Calculated properties

Pb2ZrTiO6 (space group No. 99) by r²SCAN => mass density 7.82 g/cc, formation energy with respect to competing phases 21 meV atom⁻¹, energy of cohesion 5.93 eV atom⁻¹
V2O3 (space group No. 73) by r²SCAN+U => mass density 4.78 g/cc, formation energy with respect to competing phases -45 meV atom⁻¹ [measured: V2O3 (R-3c): density 4.87 g/cm³ (293 K)]
Ag2InGaTe2Se2 (space group No. 5) by r²SCAN => mass density 5.76 g/cc, formation energy with respect to competing phases 24 meV atom⁻¹, energy of cohesion 3.00 eV atom⁻¹
Li4CrO5 (space group No. 2) by r²SCAN+rVV10 => mass density 3.24 g/cc, formation energy with respect to competing phases 25 meV atom⁻¹, energy of cohesion 4.53 eV atom⁻¹
NaAg3TiSe4 (space group P-43m) by r²SCAN+rVV10 => mass density 4.97 g/cc, formation energy with respect to competing phases 23 meV atom⁻¹, energy of cohesion 3.64 eV atom⁻¹
CdZn4S5 (space group No. 160) by r²SCAN => mass density 4.30 g/cc, formation energy with respect to competing phases 21 meV atom⁻¹, energy of cohesion 3.08 eV atom⁻¹
Cr3N (space group No. 182) by GGA-PBEsol => mass density 7.14 g/cc, formation energy with respect to competing phases 28 meV atom⁻¹, Fermi-level density of states 0.90 per eV per atom
ScMn2Ga5 (space group No. 139) by r²SCAN => mass density 6.73 g/cc, formation energy with respect to competing phases 6 meV atom⁻¹, energy of cohesion 3.45 eV atom⁻¹, Fermi-level density of states 0.30 per eV per atom
Y2Co2Ge2C (space group C2/m) by r²SCAN => mass density 6.70 g/cc, formation energy with respect to competing phases -28 meV atom⁻¹, energy of cohesion 5.35 eV atom⁻¹, Fermi-level density of states 0.48 per eV per atom
CoGa2S4 (space group I-4) by r²SCAN+rVV10 => mass density 3.82 g/cc, formation energy with respect to competing phases -17 meV atom⁻¹, energy of cohesion 4.08 eV atom⁻¹
D03 Ta3W (space group No. 225) by revTPSS => mass density 17.72 g/cc, Fermi-level density of states 0.98 per eV per atom
Cs24Pr7LuO24 (space group No. 8) by r²SCAN0 => mass density 5.00 g/cc, formation energy with respect to competing phases 68 meV atom⁻¹
LaPd2Ga2 (space group No. 129) by r²SCAN => mass density 8.32 g/cc, formation energy with respect to competing phases -12 meV atom⁻¹, energy of cohesion 4.43 eV atom⁻¹, Fermi-level density of states 0.65 per eV per atom
Lu2RhHg (space group No. 123) by r²SCAN => mass density 12.83 g/cc, formation energy with respect to competing phases 4 meV atom⁻¹, energy of cohesion 4.40 eV atom⁻¹, Fermi-level density of states 0.58 per eV per atom
Ti4AlSi7 (space group No. 25) by r²SCAN => mass density 4.01 g/cc, formation energy with respect to competing phases -6 meV atom⁻¹, energy of cohesion 5.14 eV atom⁻¹, Fermi-level density of states 0.23 per eV per atom
Bi3OTe3 (space group No. 176) by r²SCAN+rVV10 => mass density 7.51 g/cc, formation energy with respect to competing phases 133 meV atom⁻¹, energy of cohesion 2.96 eV atom⁻¹, Fermi-level density of states 0.17 per eV per atom
Zr10Ga3Bi3 (space group No. 189) by r²SCAN => mass density 8.24 g/cc, formation energy with respect to competing phases 46 meV atom⁻¹, energy of cohesion 5.04 eV atom⁻¹, Fermi-level density of states 0.52 per eV per atom
ScMgAu2Si2 (space group No. 187) by r²SCAN => mass density 8.22 g/cc, formation energy with respect to competing phases -7 meV atom⁻¹, energy of cohesion 4.27 eV atom⁻¹, Fermi-level density of states 0.30 per eV per atom
Sr6YGa(BO3)6 (space group No. 148) by r²SCAN => mass density 4.40 g/cc, formation energy with respect to competing phases -16 meV atom⁻¹, energy of cohesion 6.36 eV atom⁻¹
X2-Lu2SiO5 (space group C2/c) by r²SCAN+rVV10 => mass density 7.53 g/cc, formation energy with respect to competing phases -11 meV atom⁻¹, energy of cohesion 7.20 eV atom⁻¹ [measured: density 7.4 g/cm³ (298 K, Ce-activated)]
Rh3Pd (space group No. 123) by r²SCAN => mass density 12.29 g/cc, formation energy with respect to competing phases 50 meV atom⁻¹, energy of cohesion 5.06 eV atom⁻¹, Fermi-level density of states 1.44 per eV per atom
Sc4SiTe3 (space group P2/c) by r²SCAN => mass density 5.02 g/cc, formation energy with respect to competing phases 4 meV atom⁻¹, energy of cohesion 4.68 eV atom⁻¹, Fermi-level density of states 0.46 per eV per atom
PbBi12O20 sillenite by r²SCAN => mass density 9.24 g/cc, formation energy with respect to competing phases 7 meV atom⁻¹, energy of cohesion 3.89 eV atom⁻¹
Ti9O2N4 (space group No. 12) by r²SCAN => mass density 5.10 g/cc, formation energy with respect to competing phases 43 meV atom⁻¹, energy of cohesion 6.30 eV atom⁻¹, Fermi-level density of states 0.55 per eV per atom